Computed values

PBEsol with a finer k-mesh on r2SCAN+rVV10 geometries run on a shorted capacitor of tetragonal (P4mm) PbTiO3 (001) between SrO-ended SrIrO3(001) electrodes, 17 cation planes thick, ending in TiO2, cubic perovskite SrIrO3 strained to fit the film, abrupt single-domain model (remark: the same calculation in HSE06 missed its lab check; carriers spilled into the film in r2SCAN+rVV10, so barriers and fields reflect a pinned band edge, not the interface) finished: φBn at the interface where P points from the electrode into the film = 1.08 eV, φBn at the interface where P points from the film into the electrode = -0.12 eV, hole injection barrier at the electrode from which the polarization points away = 0.52 eV, p-type SBH (polarization into the interface) = 1.73 eV
transition-state theory on HSE06-D3(BJ)//r2SCAN+rVV10 run on amorphous SiO2 with 4.1×10¹⁴ OH/cm², reaction O-H* + Si(NCO)4 → O-Si(NCO)3* + HNCO, lateral cell area 1.45 nm², under 10 Pa of gas (remark: not checked against measurements; one patch of a glass that a learned potential made; the slab has a lower form) finished: Arrhenius activation energy for product desorption into the gas phase at 250 °C = 0.48 eV, log10[k_des(product) (s⁻¹)] at 250 °C = 12.2
RPBE on r2SCAN+rVV10 geometries run on orthorhombic (Pca2_1) Hf0.5Zr0.5O2(111) ferroelectric capacitor with Ti(0001) electrodes at zero bias, thickness: 6 cation planes, alloy: ordered, electrodes: hcp Ti strained to the film, model: abrupt single-domain, P reference: cubic fluorite (remark: the same calculation in HSE06 missed its lab check; the electrode is strained by up to 7.9%; an electrode reconstructed) finished: φBn at the interface where P points from the electrode into the film = 0.90 eV, φBn at the interface where P points from the film into the electrode = 1.01 eV, hole injection barrier at the electrode from which the polarization points away = 3.22 eV, p-type SBH (polarization into the interface) = 3.11 eV
GGA-PBEsol run on wurtzite GaN with Gd on 33.3% of the cation sites, (0001) film at -2% biaxial strain, one quasi-random Ga32Gd16N48 cell, single domain (remark: not checked against measurements) finished: piezoelectric stress coefficient e33 = 1.01 C/m², piezoelectric stress coefficient e31 = -0.72 C/m², piezoelectric stress coefficient e15 = -0.54 C/m², effective piezoelectric stress coefficient e31,f of a clamped film = -1.22 C/m²
r2SCAN+rVV10 run on amorphous TiO2 with 4.1×10¹⁴ OH/cm², reaction [C5H13O2Si]* + Ru(tmm)(CO)3 → [C5H13O2Si]Ru(tmm)(CO)2* + CO (Ru(tmm)(CO)3 = tricarbonyl(trimethylenemethane)ruthenium) at a full inhibitor layer of trimethoxy(propyl)silane (bound by Si(nPr)(OMe)3 + H* → SiC5H13O2* + CH4O; 2.0 per nm²), 1.46 nm² surface unit cell (remark: an unconfirmed saddle; one patch of a glass that a learned potential made) finished: TS bond length of the reacting Ru–O pair = 2.73 angstrom, TS bond length of the reacting Ru–C pair = 2.70 angstrom
PBE0-D3(BJ) run on gas-phase reaction PCl2I → PCl2 + I finished: DH_298 (bond dissociation enthalpy) = 187.3 kJ/mol, reaction entropy at a temperature of 298 K and a pressure of 1 bar = 127 J/(mol K)
optB88-vdW//r2SCAN+rVV10 run on amorphous Al2O3 with 7.2×10¹⁴ OH/cm², reaction O-H* + Mo(PhEt)2 → O-Mo(PhEt)(PhEt·H)* (Mo(PhEt)2 = bis(ethylbenzene)molybdenum) at a full inhibitor layer of butylphosphonic acid (bound by BuPO3H2 + OH* → PC4H10O3* + H2O; 5.4 per nm²), 1.11 nm² surface unit cell (remark: not checked against measurements; a surface atom is drawn up, over an unknown barrier; crowded by its periodic images; from a constrained structure, not a true saddle; one patch of a glass that a learned potential made; the reference layer relaxed to a lower form; the slab has a lower form) finished: transition-state energy relative to the adsorbed state = 16.84 eV
r2SCAN+rVV10 run on monoclinic (P21/c) ZrO2 with Se on 6.25% of the anion sites, Zr32O60Se4 periodic cell, no epitaxial constraint, relaxed lattice finished: effective coordination of Zr atoms = 6.4, mean bond length at Zr sites = 2.158 angstrom, effective coordination of O atoms = 3.4, mean bond length at O sites = 2.154 angstrom, effective coordination of Se atoms = 4.3, mean bond length at Se sites = 2.715 angstrom